DFT results

crystal	case	functional	remark	log10 of the equilibrium fractional coverage by the intact molecule, ignoring reactions (250 °C)
amorphous SiO2 with 4.1 OH per nm²	trimethylaluminium adsorbed on a full inhibitor layer of acetic acid (bound by AcOH + OH* → C2H3O2* + H2O; 3.4 per nm²), 1.45 nm² cell, gas at 10 Pa	transition-state theory on ωB97M-V//r2SCAN+rVV10	not checked against measurements; one patch of a glass that a learned potential made; the slab has a lower form; with estimated vibrations	-2.9